{"formula": "half-Heusler HfIrSb", "xc": "DFT-r2SCAN", "remark": "without LO-TO splitting", "maximum zone-center phonon frequency (no LO-TO splitting) [cm^-1]": 177}
{"formula": "chalcopyrite MgGeP₂", "xc": "DFT-PBEsol", "remark": "without LO-TO splitting", "maximum zone-center phonon frequency (no LO-TO splitting) [cm^-1]": 381}
{"formula": "intermetallic CoNi₅", "sg": "P4/mmm", "case": "uniaxial strain ∥ [110]: +1.6%", "xc": "DFT-r2SCAN", "remark": "without LO-TO splitting", "maximum zone-center phonon frequency (no LO-TO splitting) [cm^-1]": 295}
{"formula": "Cd₅S₃Te₂", "sg": "R3m", "xc": "DFT-r2SCAN", "remark": "without LO-TO splitting", "maximum zone-center phonon frequency (no LO-TO splitting) [cm^-1]": 286}
{"formula": "Si₂C₃", "sg": "I4̄m2", "case": "pressure: 2.5 GPa", "xc": "DFT-r2SCAN", "remark": "without LO-TO splitting", "maximum zone-center phonon frequency (no LO-TO splitting) [cm^-1]": 1040}
{"formula": "B11 TiAg", "sg": "P4/nmm", "xc": "DFT-HSE06", "remark": "without LO-TO splitting", "maximum zone-center phonon frequency (no LO-TO splitting) [cm^-1]": 318}
{"formula": "NiSn4", "sg": "I4/mmm", "xc": "DFT-PBEsol", "remark": "without LO-TO splitting", "maximum zone-center phonon frequency (no LO-TO splitting) [cm^-1]": 175}
{"formula": "SrSnO₃ (strontium tin oxide)", "sg": "Cmcm", "case": "uniaxial strain ∥ [100]: -1.6%", "xc": "DFT-PBEsol", "remark": "without LO-TO splitting", "maximum zone-center phonon frequency (no LO-TO splitting) [cm^-1]": 657}